First-principles data

Formula & System & Functional & Remark & Energy to remove a neutral Br atom to infinity without relaxation [eV] \\
\hline
H/Si(111) (initially one H atop each surface Si) with 5.2 × 10¹⁴ cm⁻² of the H replaced by Br & recoil ejection of Br from the surface, topmost Br, bonded to 1 surface Si atom, initial velocity along the outward normal, 1.15 nm² supercell, T = 0 K & RPBE on r²SCAN geometries & the same calculation in r2SCAN missed its lab check on differences between elements' cohesive energies & 3.11 \\